reaction RhCl3* → RhCl2* + Cl* on Si-terminated MnP-type RhSi(011) (axes b < a < c) precovered with 3.8 N(CH3)2 per nm², 1.58 nm² cell / harmonic transition-state theory on optB88-vdW//rev-vdW-DF2 (remark: the same calculation in rev-vdW-DF2 missed its lab check on clean surfaces' barriers; the layer rearranges into a higher form than its reference, and a lower one may exist; an adsorbed state may be short-lived; it may split as it lands; may be too fast, as any rise to the separated fragments isn't counted) / log10 of the forward rate constant in s⁻¹ (200 °C): 10.5 / log10 of the forward rate constant in s⁻¹ (300 °C): 10.9 / log10 of the forward rate constant in s⁻¹ (400 °C): 11.1